Task: estimate the r2SCAN result for monoclinic In-Bi-Pt compound In3BiPt [Cm, No. 8] (remark: doubtful: the cell and its end members may not have kept one structure).
Answer: enthalpy of mixing ΔH_mix from the P-3m1 end members In3Bi2 and In3Pt2 13.12 meV per atom